We ran DFT-r2SCAN on TiNbC in Cmmm, no. 65 and found that its cell volume per atom is 13.7 Å^3/atom.
We ran r2SCAN+rVV10 on NaGeBr3 in R-3, no. 148 and found that its pressure dependence of the mean index of refraction d⟨n⟩/dP is 120.09 10⁻³ per GPa, its stress-optical constant C_max is 65.47 per TPa, its maximum M2 (longitudinal acoustic mode) is 333.5 10⁻¹⁵ s³/kg and its highest value of the Brillouin figure n⁷p²/(ρv) is 3074.8 10⁻⁹ m² s/kg.
When Ca2NH (calcium nitride hydride) in I4_1/amd, no. 141 is calculated with r2SCAN+D3, the E_form is -0.99 eV atom⁻¹.
When Li4BaZn in P-3m1 is calculated with DFT-r2SCAN, the crystallographic density Dx is 2.44 g/cm^3, the cohesive energy per atom is 1.66 eV atom⁻¹ and the N(EF) is 0.593 per eV per atom.